Simulation summary

Formula & Symmetry & System & Method & Remark & Result \\
\hline
orthorhombic MnP & Pnma & (001) surface, 11.7 Å film & DFT (LDA) & - & electronic density of states near the Fermi level (within about 0.2 eV) 0.690 states/eV per atom; DOS spin polarization near E$_{F}$ -23.05 %; maximum spin magnetic moment on a single atom 2.156 Bohr magnetons \\
SeTeTi & #160 & 2D sheet, N = 3 layers & DFT (LDA) & doubtful & electronic density of states near the Fermi level (within about 0.2 eV) 0.488 states/eV per atom \\
rhodium & - & (111)-oriented slab, ~11 Å thick, outermost Rh replaced by Au & DFT-PBEsol & - & electronic density of states near the Fermi level (within about 0.2 eV) 1.137 states/eV per atom \\
Al$_{4}$Ni$_{3}$Pt & #65 & (1 0 0)-oriented surface, slab thickness = 11.6 Å & DFT-PBEsol & - & electronic density of states near the Fermi level (within about 0.2 eV) 0.485 states/eV per atom \\
N$_{2}$TiZr & #123 & - & optB86b-vdW & - & electronic density of states near the Fermi level (within about 0.2 eV) 0.424 states/eV per atom; average v$_{F}$ 7.171 10⁵ m/s \\
MoNiP$_{2}$ & #194 & (10$\bar{1}$0)-oriented surface, slab thickness = 11.6 Å & DFT-PBE & - & electronic density of states near the Fermi level (within about 0.2 eV) 0.455 states/eV per atom \\
molybdenum mononitride & #194 & - & DFT-PBEsol & - & electronic density of states near the Fermi level (within about 0.2 eV) 0.376 states/eV per atom \\
Al$_{7}$Cu & #47 & - & DFT-PBEsol & - & electronic density of states near the Fermi level (within about 0.2 eV) 0.392 states/eV per atom \\